Computed values

According to GGA-PBE, GeSi3C in Cm (remark: doubtful: it includes the strain energy of another functional's geometry) has an enthalpy of formation of 0.28 eV/atom.